Ti3Pt (Pm-3n), +2% biaxial strain in the (111) plane; PBEsol (remark: without LO-TO splitting); ω_max(Γ) 307 1/cm
AgIBr6 (Fm-3m); LDA (remark: without LO-TO splitting); ω_max(Γ) 191 1/cm
PtCa4 (Pm-3m); LDA (remark: without LO-TO splitting); ω_max(Γ) 243 1/cm
Ti2CCl2 MXene; rVV10 (remark: without LO-TO splitting); ω_max(Γ) 583 1/cm
ZnRh2Ga (Fm-3m); PBEsol (remark: without LO-TO splitting); ω_max(Γ) 223 1/cm
PbPd2Mn (Fm-3m), +2.4% biaxial strain in the (001) plane; PET-OMat-S (machine-learned potential) (remark: without LO-TO splitting); ω_max(Γ) 154 1/cm
β-copper mercury iodide (I-42m), -1.5% uniaxial strain along [001]; GFN1-xTB (tight binding) (remark: without LO-TO splitting); ω_max(Γ) 181 1/cm
Zr2InAl (P4/mmm), +0.5% biaxial strain in the (100) plane; r²SCAN (remark: without LO-TO splitting); ω_max(Γ) 302 1/cm
GaPtGe (F-43m); vdW-DF3-opt2 (remark: without LO-TO splitting); ω_max(Γ) 159 1/cm
AlAg2 (Cmmm); r²SCAN (remark: without LO-TO splitting); ω_max(Γ) 242 1/cm
ordered ZnSe0.2Te0.8 (R3m); Stillinger-Weber (force field) (remark: without LO-TO splitting); ω_max(Γ) 305 1/cm
ordered PtSi0.25Ge0.75 (Cm); PET-OMAD-S (machine-learned potential) (remark: without LO-TO splitting); ω_max(Γ) 374 1/cm